Calculated properties

crystal  symmetry  case  functional  remark  VBM depth below vacuum [eV]
(100) ZnCd₄STe₄ surface  Imm2  6.7 Å thick layer  HSE06  doubtful: the cells may differ in a second way, such as a distortion that only some of them made, so their differences needn't come from the stated change  5.62
(010) BiAgBaTe₃ surface  P2₁/m  6.8 Å thick layer  PBEsol  -  4.40
(111) vacancy-ordered double perovskite Cs₂TeCl₆ surface  -  18.1 Å thick layer  optB88-vdW  -  6.28
(010) HfCu₂Sr₂Se₅ surface  C2/m  4.0 Å thick layer  PBEsol  -  5.09